crystal & symmetry & functional & result \\
\hline
BaCu2SnSe4 & Ama2 & r2SCAN+rVV10 & electron effective mass along c 0.14 m_0; electron m* (∥ a) 0.23 m_0; m_e*[010] 0.33 m_0 \\
C5H7N3OS2 & P-1 & r2SCAN+rVV10 shifted to the HSE06 gap & optical absorption edge at 1 μm⁻¹ (direct transitions only) 3.86 eV; calculated optical absorption onset relative to E_g 0.12 eV; optical absorption edge at 10 μm⁻¹ (direct transitions only) 4.01 eV; direct-transition absorption coefficient α(589 nm) 0.00 per μm; ideal PCE at 0.5 μm absorber thickness (direct transitions only) 0.1 % \\